{"compound": "thallium cadmium oxide Tl2Cd2O3", "space_group": "P2_1/c, No. 14", "system": "(11-1) slab", "method": "DFT (r2SCAN)", "surface energy γ [J/m²]": 0.2}